First-principles data

At the GGA-PBEsol level, RbZrFeAs2 (rubidium zirconium iron arsenide) (space group I-4m2, No. 119) shows a bulk modulus of 33 GPa.
According to GGA-PBE, Al3As3Ga2Sb2 (space group R3m, No. 160) has a volume of 26.1 Å³/atom.
According to r2SCAN meta-GGA, a (11-20)-oriented surface of zirconium sulfocarbide MAX phase (space group P6_3/mmc, No. 194) (t_film = 6.8 Å) has a density of states within about 0.2 eV of the Fermi level of 0.500 states/eV per atom.
At the MACE-MPA-0 (machine-learned potential) level, C replacing As (next to 1 Ga and 3 In) in CuPt-type In0.5Ga0.5As (on 1 of 14 sublattice sites) shows a substitution energy of 2.30 eV.
According to GGA-PBEsol, the (11-20) surface of CuTaO3 (space group R-3c) (7.8 Å film) has an electron affinity of 4.36 eV.
At the DFT-LDA level, ordered ZrS1.5Te0.5 (space group P3m1, No. 156) shows a density of states within about 0.4 eV of the Fermi level of 0.521 states/eV per atom.
At the GGA-PBEsol level, a neutral vacancy on the C sublattice (next to 3 Ta and 1 W) in C4Si2TaW (space group P3m1, No. 156) (32-atom host supercell, chemical potentials taken from the elemental phases) (remark: doubtful: it includes the strain energy of another functional's geometry) shows a defect formation energy of 0.54 eV.
At the DFT-LDA level, a 2D slab of tantalum disulphide (space group R-3m, No. 166) (5L) shows a density of states within about 0.2 eV of the Fermi level of 0.485 states/eV per atom.
At the r2SCAN+D4 level, a neutral N interstitial in Ag (space group Fm-3m) (27-atom cell, from the pure elements) (remark: doubtful: it includes the strain energy of another functional's geometry) shows a defect formation energy of 2.86 eV.
At the rVV10 level, a 2D slab of GePtS2Se2 (space group P2/m, No. 10) (1 layer thick) shows an electron affinity of 4.95 eV.
According to PBE+D3(BJ), the (11-20) surface of Si2CGe (space group P3m1) (5.2 Å film) has a density of states within about 0.2 eV of the Fermi level of 0.198 states/eV per atom.
According to optB88-vdW, ordered Ta0.75Nb0.25 (space group Fm-3m, No. 225) has a volume of 18.1 Å³/atom.
According to PBE+D3(BJ), WMo2ReSe8 (tungsten molybdenum rhenium selenide) (space group Pmm2, No. 25) has a lattice constant a of 3.256 Å, a lattice constant b of 12.76 Å, a lattice constant c of 5.677 Å, a density of 8.401 g/cm³, a mean distance to the nearest neighbour of 2.522 Å and a mean distance from Mo to its 6 nearest neighbours of 2.538 Å.
According to DFT-LDA, Pb3S2Se (space group P-3m1) has a lattice constant a of 4.173 Å, a lattice constant c of 10.21 Å, a density of 8.243 g/cm³, a mean distance to the nearest neighbour of 2.937 Å and a shortest distance between two atoms of 2.924 Å.
At the SevenNet-l3i5 (machine-learned potential) level, TaMoSe4 (tantalum molybdenum selenide) (space group Cm, No. 8) (remark: doubtful: it includes the strain energy of another functional's geometry) shows an energy of formation of -0.72 eV/atom.
At the WC level, C replacing N (next to 3 Ge and 1 Zr) in Ge3N8Zr3 (space group R-3m, No. 166) (on 1 of 16 sublattice sites) (remark: doubtful: it includes the strain energy of another functional's geometry) shows a substitution energy of 3.37 eV.
According to MACE-MPA-0 (machine-learned potential), a (001)-oriented surface of MoN2O2Ti (space group C2/m, No. 12) (t_film = 12.6 Å) has a surface energy of 0.23 J/m2.
At the SCAN level, CrFeO3 (chromium iron oxide) (space group R32, No. 155) shows a largest spin moment on one atom of 3.979 μB.
At the rev-vdW-DF2 level, a 2D slab of BiGe2Sb3Te8 (space group Pm, No. 6) (1 layer thick) (remark: doubtful) shows an ionization energy of 4.78 eV.
According to GGA-PBEsol, the (001) surface of HfTa2Si6 (space group C222) (6.6 Å film) has a density of states within about 0.2 eV of the Fermi level of 0.902 states/eV per atom.
At the WC level, a neutral Si-on-Sn antisite in SnSi2C3 (space group P3m1) (54-atom cell, from the pure elements) (remark: doubtful: it includes the strain energy of another functional's geometry) shows a defect formation energy of -2.80 eV.
At the r2SCAN+D4 level, Cl replacing I in demicheleite-(I) (bismuth thioiodide) (on 1 of 8 sublattice sites) (remark: doubtful: it includes the strain energy of another functional's geometry) shows a substitution energy of -0.49 eV.
According to HSE06 hybrid DFT, a (001)-oriented surface of thallous iodide (space group Fm-3m, No. 225) (t_film = 3.6 Å) has an electron affinity of 2.30 eV. Experiment gives TlI (Cmcm) an electron affinity of 3 eV (p-type).
According to r2SCAN+rVV10, a (11-20)-oriented surface of θ-tantalum(III) nitride (t_film = 13.2 Å) has a work function of 4.68 eV. Experiment gives TaN (phase not stated) a work function of 4.3 eV (film, approximate, gate metal).
At the PET-OMat-S (machine-learned potential) level, Se substituting for S in ZnGaPS (space group R3m) (1 in 7) shows a substitution energy of 0.24 eV.
At the GGA-PBEsol level, GeO6Te2 (space group P2_1/c, No. 14) shows a lattice constant a of 5.243 Å, a lattice constant b of 6.858 Å, a lattice constant c of 8.914 Å, a density of 5.324 g/cm³, a mean distance to the nearest neighbour of 1.897 Å and a β of the conventional cell of 124.4 °.
According to DFT-LDA, Pb4CdSe5 (space group I4/mmm) has a calculated gap between filled and empty levels of 0.107 eV.
At the GGA-PBE level, the (110) surface of AlTaO4 (space group C2/m) (7.2 Å film) shows a mean distance to the nearest neighbour of 1.802 Å, a distance between the film's outermost nuclei of 6.429 Å and a shortest distance between two atoms of 1.736 Å.
According to r2SCAN meta-GGA, Cd replacing Al (site 3 of 3) in zirconium trialuminide (space group C2/m, No. 12) (on 1 of 24 sublattice sites) has a density of states within about 0.4 eV of the Fermi level of 0.253 states/eV per atom.
At the GGA-PBE level, rock-salt MgSe (space group Fm-3m) shows a lattice constant a of 5.504 Å, a density of 4.114 g/cm³, a mean distance to the nearest neighbour of 2.752 Å and a mean distance from Se to its 6 nearest neighbours of 2.752 Å. Experiment gives MgSe (Fm-3m) a = 5.46 Å (rock salt, 300 K, X-ray diffraction) and a density of 4.2 g/cm³ (rock salt).
At the r2SCAN meta-GGA level, Nb replacing Ti in HfZr2TiSi4 (hafnium zirconium titanium silicide) (space group Pm, No. 6) (on 1 of 4 sublattice sites) shows a substitution energy of 0.22 eV.
According to rSCAN, a (11-20)-oriented surface of STe2Zn3 (space group P3m1, No. 156) (t_film = 8.3 Å) has an electron affinity of 3.40 eV.